Simulation summary

formula & space group & case & functional & result \\
\hline
WNiBe & Pnma & (011) surface, no spin & r²SCAN & vacuum work function 5.0 eV \\
BiPtO$_4$ & No. 5 & - & r2SCAN+rVV10 & net magnetic moment μ 0.0 μB per atom \\
NiGeRuO$_5$ & No. 139 & - & r2SCAN+U & net magnetic moment μ 0.0 μB per atom \\
Ti$_3$W$_4$B$_8$ & No. 105 & - & GGA-PBEsol & net magnetic moment μ 0.0 μB per atom \\